Computed values

When AgBiLi (P63/mmc) is calculated with r²SCAN, the density is 8.08 g/cm³, the cohesive energy is 2.42 eV/atom and the states at Fermi level is 0.284 per eV per atom.
When LiNiSi2 (Fm-3m) is calculated with r²SCAN, the magnetic moment is 0.00 μB/atom.
We ran HSE on LaBi3O4Cl4 (Amm2) and found that its formation energy is -1.76 eV/atom.
When Ge2TeSe (R3m) (temperature: 600, bands: hse06, carriers: holes, doping: 19) is calculated with strained cells' stresses (r2SCAN+rVV10), the longitudinal modulus, as AMSET was given it is 74 GPa.
We ran r2SCAN+rVV10 on As4KN3O6 (P6/mmm) and found that its lowest optical vibration is 20 cm⁻¹, its highest vibration at Γ, with the longitudinal shift is 2150 cm⁻¹, its total width of the hyperbolic ranges is 189 cm⁻¹ and its lowest polar vibration is 91 cm⁻¹.
When gallium(II) oxide (Pnnm) is calculated with HSE, the calculated least direct gap is 2.92 eV.
When KAuI2 (I-42m) is calculated with r2SCAN+rVV10, the density is 5.37 g/cm³, the energy above competing phases is 42 meV/atom and the cohesive energy is 2.75 eV/atom.
When Hf2InN (P63/mmc) is calculated with r2SCAN+rVV10, the formation energy is -1.19 eV/atom.
When Cr2S3Sc2Se3 (R3) is calculated with r2SCAN+rVV10, the volume is 20.3 Å³/atom.
We ran r2SCAN+rVV10 on wolframite-type indium orthovanadate and found that its magnetic moment is 0.00 μB/atom.
When TiVC2 (R-3m) is calculated with r²SCAN, the density is 5.39 g/cm³, the cohesive energy is 6.91 eV/atom and the states at Fermi level is 0.40 per eV per atom.
We ran r²SCAN on PPt5Sn (P4/mmm) and found that its density is 16.80 g/cm³, its energy above competing phases is 19 meV/atom, its cohesive energy is 5.42 eV/atom and its states at Fermi level is 0.33 per eV per atom.